Simulation summary

AbA BcB CaC AbA homostructure of 4 MoSe2 monolayers, stacking written from the bottom layer up, anion sites capitalized, field D/ε0 applied normal to the layers, positive toward the top, no relaxation in the field; r2SCAN+rVV10 (remark: not checked against measurements); out-of-plane electronic polarizability per area over ε0 (slope of the potential step against the field): 22.35 Å
AbC AcB-stacked antiparallel bilayer SnS2, stacking written from the bottom layer up, anion sites capitalized, field D/ε0 applied normal to the layers, positive toward the top, no relaxation in the field; HSE06 on r2SCAN+rVV10 geometries (remark: not checked against measurements); out-of-plane electronic polarizability per area over ε0 (slope of the potential step against the field): 9.41 Å
3-layer stack of H-MoTe2 in AbA BcB AbA stacking, stacking written from the bottom layer up, anion sites capitalized, field D/ε0 applied normal to the layers, positive toward the top, no relaxation in the field; rev-vdW-DF2 (remark: not checked against measurements); out-of-plane electronic polarizability per area over ε0 (slope of the potential step against the field): 19.19 Å
4-layer stack of InSe in AbbA BccB AbbA BccB stacking, stacking written from the bottom layer up, anion sites capitalized, field D/ε0 applied normal to the layers, positive toward the top, no relaxation in the field; DFT (LDA) (remark: not checked against measurements); out-of-plane electronic polarizability per area over ε0 (slope of the potential step against the field): 29.34 Å
4-layer stack of BN in Ab Bc Ca Ab stacking, stacking written from the bottom layer up, anion sites capitalized, field D/ε0 applied normal to the layers, positive toward the top, no relaxation in the field; HSE06 on r2SCAN+rVV10 geometries (remark: not checked against measurements); out-of-plane electronic polarizability per area over ε0 (slope of the potential step against the field): 8.05 Å
an antiparallel bilayer of WS2 on MoS2 in AbA BaB stacking, sites lettered from the bottom, anions in capitals, strained to a common lattice, in an applied vertical field D/ε0, positive upward, atoms held fixed; DFT (LDA) (remark: not checked against measurements); out-of-plane electronic polarizability per area over ε0 (slope of the potential step against the field): 10.34 Å
antiparallel WSe2/MoSe2 van der Waals bilayer with stacking sequence AbA/BaB (bottom layer first), stacking sequence read from the bottom, uppercase = anion, commensurately strained, vertical applied field E = D/ε_0, up is positive, frozen geometry; rev-vdW-DF2 (remark: not checked against measurements); out-of-plane electronic polarizability per area over ε0 (slope of the potential step against the field): 11.35 Å